First-principles data

Sr3Sb2O (Pbam, orthorhombic)
functional: r2SCAN+rVV10
oxygen electric field gradient (V_zz): 1.05 ×10²¹ V/m²
EFG asymmetry parameter η at the O site: 1
O quadrupolar coupling constant C_Q (absolute value): 0.651 MHz
highest-frequency O NQR line: 0.172 MHz

LaAu8Al4 (I4/mmm, tetragonal)
functional: r2SCAN
lanthanum electric field gradient (V_zz): 5.75 ×10²¹ V/m²
EFG asymmetry parameter η at the La site: 0.00
La quadrupolar coupling constant C_Q (absolute value): 28.7 MHz
highest-frequency La NQR line: 6.14 MHz
aluminum electric field gradient (V_zz): -0.76 ×10²¹ V/m²
EFG asymmetry parameter η at the Al site: 0.07

Cs2Br3Cl6 (C2/c, monoclinic)
functional: r2SCAN+rVV10
cesium electric field gradient (V_zz): -5.20 ×10²¹ V/m²
EFG asymmetry parameter η at the Cs site: 0.57
Cs quadrupolar coupling constant C_Q (absolute value): 0.431 MHz
highest-frequency Cs NQR line: 0.089 MHz

Ca4Rh (Cmce, orthorhombic)
functional: r2SCAN+rVV10
rhodium electric field gradient (V_zz): 2.14 ×10²¹ V/m²
EFG asymmetry parameter η at the Rh site: 0.26

MnGa2AlSe6 (C2/c, monoclinic)
functional: r2SCAN
manganese electric field gradient (V_zz): -0.33 ×10²¹ V/m²
EFG asymmetry parameter η at the Mn site: 0.43
Mn quadrupolar coupling constant C_Q (absolute value): 2.63 MHz
highest-frequency Mn NQR line: 0.763 MHz
gallium electric field gradient (V_zz): -2.51 ×10²¹ V/m²
EFG asymmetry parameter η at the Ga site: 0.95

La3SnN (Pm-3m)
functional: r2SCAN+rVV10
lanthanum electric field gradient (V_zz): -28.1 ×10²¹ V/m²
EFG asymmetry parameter η at the La site: 0.00
La quadrupolar coupling constant C_Q (absolute value): 140 MHz
highest-frequency La NQR line: 30.0 MHz
tin electric field gradient (V_zz): 0.00 ×10²¹ V/m²
nitrogen electric field gradient (V_zz): 0.00 ×10²¹ V/m²

Tl4Mg3SnF12 (Im-3m)
functional: r2SCAN
tin electric field gradient (V_zz): 0.00 ×10²¹ V/m²

CsFePdF6 (P312, trigonal)
functional: r2SCAN+U
cesium electric field gradient (V_zz): -9.63 ×10²¹ V/m²
EFG asymmetry parameter η at the Cs site: 0.00
Cs quadrupolar coupling constant C_Q (absolute value): 0.799 MHz
highest-frequency Cs NQR line: 0.171 MHz
iron electric field gradient (V_zz): 1.10 ×10²¹ V/m²
EFG asymmetry parameter η at the Fe site: 0.00

Na2CdRhF8 (Cmmm, orthorhombic)
functional: r2SCAN
rhodium electric field gradient (V_zz): -21.4 ×10²¹ V/m²
EFG asymmetry parameter η at the Rh site: 0.18

Sr3Zn2In (Cmmm, orthorhombic)
functional: r2SCAN
zinc electric field gradient (V_zz): -0.98 ×10²¹ V/m²
EFG asymmetry parameter η at the Zn site: 0.40
Zn quadrupolar coupling constant C_Q (absolute value): 2.90 MHz
highest-frequency Zn NQR line: 0.844 MHz
indium electric field gradient (V_zz): 3.77 ×10²¹ V/m²
EFG asymmetry parameter η at the In site: 0.02

HoRuGe (Pnma)
functional: r2SCAN
ruthenium electric field gradient (V_zz): 6.25 ×10²¹ V/m²
EFG asymmetry parameter η at the Ru site: 0.20
Ru quadrupolar coupling constant C_Q (absolute value): 69.6 MHz
highest-frequency Ru NQR line: 20.7 MHz
germanium electric field gradient (V_zz): 5.81 ×10²¹ V/m²
EFG asymmetry parameter η at the Ge site: 0.16

MgZrIr (Pnma, orthorhombic)
functional: r2SCAN
magnesium electric field gradient (V_zz): -0.91 ×10²¹ V/m²
EFG asymmetry parameter η at the Mg site: 0.74
Mg quadrupolar coupling constant C_Q (absolute value): 4.36 MHz
highest-frequency Mg NQR line: 1.20 MHz
zirconium electric field gradient (V_zz): 2.24 ×10²¹ V/m²
EFG asymmetry parameter η at the Zr site: 0.27

ScAg2Zn2 (Cm, monoclinic)
functional: r2SCAN
scandium electric field gradient (V_zz): 1.11 ×10²¹ V/m²
EFG asymmetry parameter η at the Sc site: 0.05
Sc quadrupolar coupling constant C_Q (absolute value): 5.89 MHz
highest-frequency Sc NQR line: 1.26 MHz

BiNi2Te3 (P-3m1, trigonal)
functional: r2SCAN+rVV10
bismuth electric field gradient (V_zz): 25.8 ×10²¹ V/m²
EFG asymmetry parameter η at the Bi site: 0.00
Bi quadrupolar coupling constant C_Q (absolute value): 263 MHz
highest-frequency Bi NQR line: 43.9 MHz
tellurium electric field gradient (V_zz): -5.66 ×10²¹ V/m²
EFG asymmetry parameter η at the Te site: 0.81

Sc4MgHf2 (R-3m)
functional: r2SCAN
magnesium electric field gradient (V_zz): -1.37 ×10²¹ V/m²
EFG asymmetry parameter η at the Mg site: 0.00
Mg quadrupolar coupling constant C_Q (absolute value): 6.57 MHz
highest-frequency Mg NQR line: 1.97 MHz
hafnium electric field gradient (V_zz): 16.6 ×10²¹ V/m²
EFG asymmetry parameter η at the Hf site: 0.00

BaTa4O6 (P4/mmm, tetragonal)
functional: r2SCAN
barium electric field gradient (V_zz): 0.92 ×10²¹ V/m²
EFG asymmetry parameter η at the Ba site: 0.00
Ba quadrupolar coupling constant C_Q (absolute value): 5.27 MHz
highest-frequency Ba NQR line: 2.63 MHz